Within VASP (PBEsol), aluminum-doped 4H-SiC with a doping concentration of 10^17.8 cm⁻³, annealed at 1200 °C after growth at 1500 °C, an anion share of 0.9 and a hydrogen pressure of 10^−1 bar (remark: hydrogen from H2 or its compound with the anion, whichever gives it the lower chemical potential; an upper limit) is found to have a log10 of the number of compensating elementary charges per cm³ of 12.

Within GGA-PBEsol, PbHfO3 (lead hafnium oxide) (space group Pbam, orthorhombic) is found to have a hydrogenic donor binding energy of 0.880 meV, a donor Bohr radius of 97.3 Å and an ε_static (point-charge screening) of 85.6.

K2SiF6 (KSF) (space group R-3m, rhombohedral) was studied in r2SCAN meta-GGA, where its mass density equals 2.94 g/cm³, its E_hull (compound itself excluded from the hull) equals -70 meV per atom and its atomisation energy per atom equals 4.71 eV/atom. Experiment gives K2SiF6 (hieratite, cubic, Fm-3m) a density of 2.67 g/cm³ (specific gravity of mineral).

Within r²SCAN (on a learned potential's structures, which DFT didn't relax again where its forces were small, with any size correction from that potential's own relaxations), Ba5Ta2Nb2O15 (space group P-3m1, trigonal) (ion: Cu, by: interstitial, directions: 1) is found to have a Cu interstitial migration energy Em of 1.52 eV.

Within GGA-PBE, Co3Si (space group Pm-3m, cubic) is found to have a volume of 11 Å³/atom.

the H2N–Si–Si–CH3 surface dimer was studied in GGA-PBE, where its strain and crowding energy E_strain+crowding equals 0.19 eV per dimer and its ionization energy (IE) equals 3.73 eV.

Gd3O4Cl (space group R-3m, rhombohedral) was studied in r2SCAN meta-GGA (remark: the magnetic order is undecided), where its largest atomic magnetic moment equals 6.88 μB, its magnetization equals 0.62 T and its lowest energy among non-FM spin configurations, referenced to FM equals -2.6 meV per magnetic atom.

Within r²SCAN+rVV10, CdCrO4 (space group Cmcm) is found to have a formation energy per atom of -1.7 eV/atom.

Sc2Mo3O12 (space group Pbcn) was studied in r2SCAN meta-GGA, where its magnetic moment equals 0.0 Bohr magnetons per atom.

GaP grown at 750 °C (anion share 0.4) with Be at a doping level of 10^17.1 cm⁻³ was studied in HSE (33% exact exchange) defect energies in mass action, where its log10 of the free hole concentration p in cm⁻³ equals 17.07 and its supersaturation Δμ equals -0.674 eV.

Ra2RuH6 (space group P-3m1, trigonal) was studied in r²SCAN+rVV10, where its formation energy per atom equals -0.5 eV/atom.

Within HSE06 hybrid DFT, Na3ScBr6 (space group R-3) is found to have a calculated band gap of 4.7 eV.